{"formula": "rutile SnO2(110) terminated by 4.7 terminal and 4.7 bridging OH groups per nm²", "case": "tricarbonyl(trimethylenemethane)ruthenium adsorbed on a full inhibitor layer of (dimethylamino)trimethylsilane (bound by SiMe3(NMe2) + H* → SiC3H9* + C2H7N; 2.3 per nm²), 1.29 nm² supercell", "xc": "r2SCAN+rVV10", "remark": "not checked against measurements; sensitive to the slab's thickness", "molecular adsorption energy (negative if bound) [eV]": -0.40}
{"formula": "Cu(111) (clean surface)", "case": "reaction [C4H9S]* + Ru(dmpd)2 → dmpd* + [C4H9S]Ru(dmpd) (Ru(dmpd)2 = bis(2,4-dimethylpentadienyl)ruthenium) at a full inhibitor layer of butanethiol (bound by BuSH → C4H9S* + ½ H2; 6.1 per nm²), lateral cell area 1.48 nm², under 10 Pa of gas", "xc": "transition-state theory on optB88-vdW//r2SCAN+rVV10", "remark": "not checked against measurements; a surface atom is drawn up, over an unknown barrier; an inhibitor lifts off the surface, over an unknown barrier; from a constrained structure, not a true saddle; includes a rearrangement of the surface; the final products' energy is unknown; with estimated vibrations", "log10 of the net rate per site in s⁻¹, ignoring competing reactions (150 °C)": -30.2, "log10 of the net rate per site in s⁻¹, ignoring competing reactions (250 °C)": -24.6, "log10 of the net rate per site in s⁻¹, ignoring competing reactions (350 °C)": -20.7}